{"formula": "Hf2Pt9Sb", "sg": "P4/mmm", "xc": "r²SCAN", "resistivity times mean free path along worst axis [×10⁻¹⁶ Ω m²]": 78.2}
{"formula": "Sc5Te6", "sg": "C2/m", "xc": "r²SCAN+rVV10", "resistivity times mean free path along worst axis [×10⁻¹⁶ Ω m²]": 23.1}
{"formula": "Sr3Cu2In9", "sg": "Immm", "xc": "r²SCAN", "resistivity times mean free path along worst axis [×10⁻¹⁶ Ω m²]": 25.9}
{"formula": "La6SbAs5", "sg": "C2/m", "xc": "r²SCAN+rVV10", "resistivity times mean free path along worst axis [×10⁻¹⁶ Ω m²]": 666}
{"formula": "ZrCuGeSb", "sg": "P4/nmm", "xc": "r²SCAN", "resistivity times mean free path along worst axis [×10⁻¹⁶ Ω m²]": 109}
{"formula": "Sr2AgSi2", "sg": "C2/m", "xc": "r²SCAN", "resistivity times mean free path along worst axis [×10⁻¹⁶ Ω m²]": 58.7}
{"formula": "Ba2Pd6InBi", "sg": "C2/m", "xc": "r²SCAN", "resistivity times mean free path along worst axis [×10⁻¹⁶ Ω m²]": 47.2}
{"formula": "Mo2Ga2Al7", "sg": "C2/m", "xc": "r²SCAN", "resistivity times mean free path along worst axis [×10⁻¹⁶ Ω m²]": 55.8}
{"formula": "Ti2SbSe6", "sg": "C2/m", "xc": "r²SCAN+rVV10", "resistivity times mean free path along worst axis [×10⁻¹⁶ Ω m²]": 450}
{"formula": "LaMg9Al2", "sg": "I41/amd", "xc": "r²SCAN", "resistivity times mean free path along worst axis [×10⁻¹⁶ Ω m²]": 26.4}
{"formula": "LaIr5", "sg": "P6/mmm", "xc": "r²SCAN", "resistivity times mean free path along worst axis [×10⁻¹⁶ Ω m²]": 9.48}
{"formula": "HfZrAu6", "sg": "C2/m", "xc": "r²SCAN", "resistivity times mean free path along worst axis [×10⁻¹⁶ Ω m²]": 16.7}
{"formula": "Ca3Ga4", "sg": "Immm", "xc": "r²SCAN", "resistivity times mean free path along worst axis [×10⁻¹⁶ Ω m²]": 44.4}
{"formula": "Y2Pd6B", "sg": "R-3m", "xc": "r²SCAN", "resistivity times mean free path along worst axis [×10⁻¹⁶ Ω m²]": 27.0}
{"formula": "Hf3Ti2Zn", "sg": "Cmmm", "xc": "r²SCAN", "resistivity times mean free path along worst axis [×10⁻¹⁶ Ω m²]": 68.1}
{"formula": "AgAuZn14", "sg": "Amm2", "xc": "r²SCAN", "resistivity times mean free path along worst axis [×10⁻¹⁶ Ω m²]": 12.7}
{"formula": "MnCrSe4", "sg": "P2/m", "xc": "r²SCAN+rVV10", "resistivity times mean free path along worst axis [×10⁻¹⁶ Ω m²]": 41.9, "spin polarisation of current [%]": 39}
{"formula": "Hf4Ir2Cu3", "sg": "P-3m1", "xc": "r²SCAN", "resistivity times mean free path along worst axis [×10⁻¹⁶ Ω m²]": 24.0}
{"formula": "Sr3Mg11", "sg": "Immm", "xc": "r²SCAN", "resistivity times mean free path along worst axis [×10⁻¹⁶ Ω m²]": 23.1}
{"formula": "BaAgGe2", "sg": "Cmcm", "xc": "r²SCAN", "resistivity times mean free path along worst axis [×10⁻¹⁶ Ω m²]": 160}
{"formula": "Ta3NbMn8", "sg": "P3m1", "xc": "r²SCAN", "resistivity times mean free path along worst axis [×10⁻¹⁶ Ω m²]": 30.1}
{"formula": "YbCr2Si2", "sg": "I4/mmm", "xc": "r²SCAN", "resistivity times mean free path along worst axis [×10⁻¹⁶ Ω m²]": 27.9, "spin polarisation of current [%]": 40}
{"formula": "Ag2Au7Ga2", "sg": "Immm", "xc": "r²SCAN", "resistivity times mean free path along worst axis [×10⁻¹⁶ Ω m²]": 16.9}
{"formula": "AuSb2P", "sg": "Cm", "xc": "r²SCAN", "resistivity times mean free path along worst axis [×10⁻¹⁶ Ω m²]": 17.0}
{"formula": "ScZr2Ni9", "sg": "R-3m", "xc": "r²SCAN", "resistivity times mean free path along worst axis [×10⁻¹⁶ Ω m²]": 18.4, "spin polarisation of current [%]": -2}
{"formula": "WCo2Ni", "sg": "P4/mmm", "xc": "r²SCAN", "resistivity times mean free path along worst axis [×10⁻¹⁶ Ω m²]": 25.3}
{"formula": "LaMnFeP2", "sg": "I-4m2", "xc": "r²SCAN", "resistivity times mean free path along worst axis [×10⁻¹⁶ Ω m²]": 54.2}
{"formula": "Sr2Au5Zn2", "sg": "P4/mmm", "xc": "r²SCAN", "resistivity times mean free path along worst axis [×10⁻¹⁶ Ω m²]": 21.1}
{"formula": "Ni2RuPtAl4", "sg": "R-3m", "xc": "r²SCAN", "resistivity times mean free path along worst axis [×10⁻¹⁶ Ω m²]": 14.2}
{"formula": "TbRh2B2C", "sg": "I4/mmm", "xc": "r²SCAN", "resistivity times mean free path along worst axis [×10⁻¹⁶ Ω m²]": 15.3}
{"formula": "Sc3RhIn3Sn2", "sg": "P-62m", "xc": "r²SCAN", "resistivity times mean free path along worst axis [×10⁻¹⁶ Ω m²]": 28.9}
{"formula": "Zr8Cu", "sg": "I4/mmm", "xc": "r²SCAN", "resistivity times mean free path along worst axis [×10⁻¹⁶ Ω m²]": 16.6}